Simulation summary

At the r²SCAN+rVV10 shifted to the HSE06 gap level, TbHI₂ (R3m) (remark: 4f levels left out) shows a direct absorption edge (α = 1 μm⁻¹) of 3.98 eV, a calculated absorption threshold measured from the band-gap energy of 0.33 eV, a direct absorption edge (α = 10 μm⁻¹) of 4.06 eV, an absorption coefficient at 589 nm from direct transitions of 0.00 per μm and an ideal solar cell efficiency for a 0.5 μm thick absorber with direct absorption only of 0.0 %.

At the r²SCAN+U shifted to the HSE06 gap level, BaFe₂(PO₄)₂ (P1) shows a direct absorption edge (α = 1 μm⁻¹) of 3.73 eV, a calculated absorption threshold measured from the band-gap energy of 0.08 eV, a direct absorption edge (α = 10 μm⁻¹) of 4.40 eV, an absorption coefficient at 589 nm from direct transitions of 0.00 per μm and an ideal solar cell efficiency for a 0.5 μm thick absorber with direct absorption only of 0.5 %.

At the r²SCAN+rVV10 shifted to the HSE06 gap level, C6H10S (C2/c) shows a direct absorption edge (α = 1 μm⁻¹) of 4.80 eV, a calculated absorption threshold measured from the band-gap energy of 0.08 eV, a direct absorption edge (α = 10 μm⁻¹) of 4.94 eV, an absorption coefficient at 589 nm from direct transitions of 0.00 per μm and an ideal solar cell efficiency for a 0.5 μm thick absorber with direct absorption only of 0.0 %.

According to r²SCAN+rVV10 shifted to the HSE06 gap, C₄H₁₂AuN (P4/nmm) has a direct absorption edge (α = 1 μm⁻¹) of 3.89 eV, a calculated absorption threshold measured from the band-gap energy of 0.07 eV, a direct absorption edge (α = 10 μm⁻¹) of 4.12 eV, an absorption coefficient at 589 nm from direct transitions of 0.00 per μm and an ideal solar cell efficiency for a 0.5 μm thick absorber with direct absorption only of 0.1 %.